missing O atom with 2 H atoms added, near the boundary of amorphous HfO<sub>2</sub> on amorphous InGaZn<sub>4</sub>O<sub>7</sub> (0.2 Å into the amorphous HfO2 from interface 1) was studied in DFT (r2SCAN) (remark: one site in one model; shallow levels aren't counted; the passivant doesn't stay bonded at the defect; the defect moves or rebonds away from this site), where its charge state stable throughout the band gap of amorphous InGaZn<sub>4</sub>O<sub>7</sub> equals 4 e.
an O vacancy with added 2 H near the interface of amorphous Al2O3 on amorphous InGaZn4O7 (1.9 Å into the amorphous Al2O3 from interface 1) was studied in DFT (r2SCAN) (remark: one site in one model; shallow levels aren't counted; the passivant doesn't stay bonded at the defect; its depth differs with its charge), where its charge state stable throughout the band gap of amorphous InGaZn<sub>4</sub>O<sub>7</sub> equals 4 e.